Formula & System & Method & Remark & Result \\
\hline
V_O with added S near the a-HfO$_2$/a-In$_3$GaZn$_2$O$_8$ interface & at a depth of 0.5 Å in amorphous In$_3$GaZn$_2$O$_8$ from interface 1 & r²SCAN & one site in one model; the glass itself may hold the carrier; the same calculation in HSE06 missed its lab check & ε(+2/0) − E$_{VBM}$, a-In$_3$GaZn$_2$O$_8$ 0.29 eV \\
V_O with added N near the a-Al$_2$O$_3$/a-In$_3$GaZn$_2$O$_8$ interface & at a depth of 0.6 Å in amorphous In$_3$GaZn$_2$O$_8$ from interface 2 & HSE & one site in one model; the glass itself may hold the carrier; this method missed its lab check & ε(+1/0) − E$_{VBM}$, a-In$_3$GaZn$_2$O$_8$ 1.66 eV; ε(0/-1) − E$_{VBM}$, a-In$_3$GaZn$_2$O$_8$ 1.72 eV \\